r2SCAN shifted to the HSE06 gap gives V2Ru3Ge2 [R3m, no. 160] a long-wavelength refractive index of 5.07, an optical permittivity ε_opt of 25.7, a 589 nm refractive index of 6.84, a double refraction at long wavelengths of 0.081, a Δn at 589 nm of 0.419 and an E_onset (direct absorption, α = 1/μm) of 1.55 eV. r2SCAN+rVV10 shifted to the HSE06 gap predicts that Cs2PuI4Br2 [C2/m, no. 12] has a long-wavelength refractive index of 2.06, an optical permittivity ε_opt of 4.26, a 589 nm refractive index of 2.23, a double refraction at long wavelengths of 0.106, a Δn at 589 nm of 0.658 and an E_onset (direct absorption, α = 1/μm) of 1.71 eV. r2SCAN shifted to the HSE06 gap predicts that Ba2HfTcO6 [Fm-3m, no. 225] has a long-wavelength refractive index of 2.21, an optical permittivity ε_opt of 4.87, a 589 nm refractive index of 2.29, an E_onset (direct absorption, α = 1/μm) of 3.38 eV, a computed energy difference ΔE (absorption onset minus band gap) of 1.09 eV and an E_onset (direct absorption, α = 10/μm) of 3.45 eV. r2SCAN+U shifted to the HSE06 gap predicts that TlAg2CeBr6 [R3] has a long-wavelength refractive index of 1.94, an optical permittivity ε_opt of 3.76, a 589 nm refractive index of 1.99, a double refraction at long wavelengths of 0.009, a Δn at 589 nm of 0.011 and an Abbe no. of 26. r2SCAN+U shifted to the HSE06 gap predicts that K3TiV2O8 [C2/m, no. 12] has a long-wavelength refractive index of 2.09, an optical permittivity ε_opt of 4.38, a 589 nm refractive index of 2.97, a double refraction at long wavelengths of 0.162 and a Δn at 589 nm of 1.825. r2SCAN+rVV10 shifted to the HSE06 gap predicts that Na4NdHo3Te8 [R-3m, no. 166] has a long-wavelength refractive index of 2.63, an optical permittivity ε_opt of 6.93, a 589 nm refractive index of 2.99, a double refraction at long wavelengths of 0.179, a Δn at 589 nm of 0.332 and an E_onset (direct absorption, α = 1/μm) of 2.78 eV. r2SCAN+rVV10 shifted to the HSE06 gap predicts that C8H12N12 [P21/c] has a long-wavelength refractive index of 1.80, an optical permittivity ε_opt of 3.24, a 589 nm refractive index of 1.89, a double refraction at long wavelengths of 0.271, a Δn at 589 nm of 0.376 and an Abbe no. of 9.7. r2SCAN+rVV10 shifted to the HSE06 gap gives RbAgPtBr6 [P312, no. 149] a long-wavelength refractive index of 2.04, an optical permittivity ε_opt of 4.14, a 589 nm refractive index of 2.30, a double refraction at long wavelengths of 0.087, a Δn at 589 nm of 0.272 and an E_onset (direct absorption, α = 1/μm) of 2.19 eV. r2SCAN shifted to the HSE06 gap + spin-orbit coupling gives Tl3BiSc2Se6 [C2/m, no. 12] a long-wavelength refractive index of 3.35, an optical permittivity ε_opt of 11.2, a 589 nm refractive index of 4.24, a double refraction at long wavelengths of 0.137, a Δn at 589 nm of 0.163 and an E_onset (direct absorption, α = 1/μm) of 1.59 eV. r2SCAN+U shifted to the HSE06 gap gives NiMnP2O7 [C2, no. 5] a long-wavelength refractive index of 1.71, an optical permittivity ε_opt of 2.93, a 589 nm refractive index of 1.73, a double refraction at long wavelengths of 0.024, a Δn at 589 nm of 0.025 and an Abbe no. of 64. r2SCAN+rVV10 shifted to the HSE06 gap predicts that Sn2As2Te5 [P-3m1, no. 164] has a long-wavelength refractive index of 8.66, an optical permittivity ε_opt of 75.1, a 589 nm refractive index of 4.31, a double refraction at long wavelengths of 1.069, a Δn at 589 nm of 0.297 and an E_onset (direct absorption, α = 1/μm) of 0.30 eV. r2SCAN shifted to the HSE06 gap gives Sr2ZrGeO6 [Fm-3m, no. 225] a long-wavelength refractive index of 1.95, an optical permittivity ε_opt of 3.81, a 589 nm refractive index of 1.98, an Abbe no. of 46, an E_onset (direct absorption, α = 1/μm) of 6.15 eV and a computed energy difference ΔE (absorption onset minus band gap) of 0.23 eV.